With r2SCAN, we obtain for the (001) surface of BaSn2O3 in Imma (10.3 Å film) an avg. NN distance r_NN of 2.161 Å, a distance between the top and bottom atomic planes of the slab of 8.460 Å and a smallest interatomic separation of 2.011 Å.
With PBEsol, we obtain for Ru5AuGa6 in Immm, #71 a wavenumber of the lowest-lying optical phonon at the Brillouin zone centre (negative if imaginary) of 81.48 1/cm.
With HSE06, we obtain for Ca5MgS6 in C2/m, #12 a smallest interatomic separation of 2.709 Å.
With AM05, we obtain for CsKOs2F12 in R-3m a net magnetization of 0.4 Bohr magnetons per atom.
Calculations on CrB-type yttrium monosilicide(0 0 1) in Cmcm, #63 (5.7-Å-thick slab) with PBEsol yield a mean density of states in a window of roughly ±0.2 eV centred on E_F of 1.159 states/eV per atom.
Calculations on AuGaTe3(0 1 0) in P-1, #2 (12.8-Å-thick slab) with PBEsol yield an electron affinity χ of 4.6 eV.
Calculations on a neutral Pb-on-K antisite in K2CuPbN6O12 in Fmmm (44-atom cell, from the pure elements) with MACE-MPA-0 (machine-learned potential) yield a defect formation energy of 2.2 eV.
Calculations on potassium tribromide(1 1 0) in P-1, #2 (10.9-Å-thick slab) with HSE12 yield an electron affinity χ of 4.2 eV.